{"formula": "monoclinic hafnium oxide", "case": "Sc_Hf–Hᵢ, charge -1, spin 1/2, about C1 symmetry, nucleus: Hf with 7 O at 2.04 to 2.24 Å, 3.38 Å from the atom with the most spin", "xc": "HSE06 hybrid DFT", "remark": "hardly checked against measurements for such a metal; this charge is never the stable one; the orbital term is left out, and may be large; the isotropic part lacks core polarization", "principal component of A(¹⁷⁷Hf) with the smallest absolute value [MHz]": 21.9, "hafnium-177 hyperfine interaction tensor eigenvalue with the middle absolute value [MHz]": 24.7, "largest-magnitude principal value of the ¹⁷⁷Hf hyperfine tensor [MHz]": 24.8}
{"formula": "HfSiO4", "sg": "I41/amd", "case": "Si on Hf's site next to Y on Hf's site, charge 0, spin 1/2, about Cs symmetry, nucleus: Hf with 8 O at 2.11 to 2.29 Å, 4.64 Å from the atom with the most spin", "xc": "HSE06 hybrid DFT", "remark": "a lower, rearranged state exists; the isotropic part lacks core polarization", "principal component of A(¹⁷⁷Hf) with the smallest absolute value [MHz]": -1.20, "hafnium-177 hyperfine interaction tensor eigenvalue with the middle absolute value [MHz]": -1.23, "largest-magnitude principal value of the ¹⁷⁷Hf hyperfine tensor [MHz]": -1.35}